First-principles data

Task: estimate the r2SCAN (VASP) result for Pb_Si at the ISF on the (111) plane in SiC (silicon carbide) (F4̄3m) (charge 0, relative to its site in the bulk) (remark: not checked against measurements).
Answer: segregation energy in a hexagonally stacked layer 0.3 Å from the fault centre towards the cation face -0.022 eV, relative defect energy ΔE at a hexagonal (h) site 2.2 Å from the fault mid-plane towards the anion-polar face -0.045 eV, E_seg (cubic stacking, 2.8 Å from the fault midplane toward the cation face) 0.040 eV, relative energy of the site in a cubic-stacked layer 4.7 Å from the fault centre towards the anion-terminated face 0.009 eV and relative energy of the site in a cubic-stacked layer 12.3 Å from the fault centre towards the anion-terminated face 0.000 eV

Q: What does HSE06 on r2SCAN geometries (VASP) give for Tl_Ga at the ISF on the (111) plane in GaAs (gallium(III) arsenide) (F4̄3m) (charge 0, relative to its site in the bulk) (remark: not checked against measurements)?
A: The segregation energy in a hexagonally stacked layer 0.4 Å from the fault centre towards the cation face is -0.032 eV and the relative defect energy ΔE at a hexagonal (h) site 2.9 Å from the fault mid-plane towards the anion-polar face is -0.025 eV.

Task: estimate the HSE06 on r2SCAN geometries (VASP) result for Se on P's site at the coherent twin boundary on (111) in GaP (F-43m) (a rotation twin, charge +1, relative to its site in the bulk on the polar fault's lower-energy side) (remark: not checked against measurements; uncertain by about 0.005 eV from the potential step across the fault).
Answer: segregation energy in a hexagonally stacked layer 1.2 Å from the fault centre towards the cation face -0.022 eV and relative energy of the site in a cubic-stacked layer 2.0 Å from the fault centre towards the anion-terminated face 0.001 eV

Q: What does r2SCAN (VASP) give for Se on Ge's site at the extrinsic stacking fault on (111) in Ge (Fd-3m) (charge 0, relative to its site in the bulk) (remark: not checked against measurements; the reference site may not be converged)?
A: The E_seg (cubic stacking, 1.2 Å from the fault midplane) is -0.170 eV, the relative energy of the site with local hexagonal stacking at a distance of 2.0 Å from the middle of the fault is -0.141 eV, the relative energy of the site with local hexagonal stacking at a distance of 4.5 Å from the middle of the fault is -0.124 eV, the E_seg (cubic stacking, 5.3 Å from the fault midplane) is -0.168 eV and the E_seg (cubic stacking, 8.6 Å from the fault midplane) is -0.044 eV.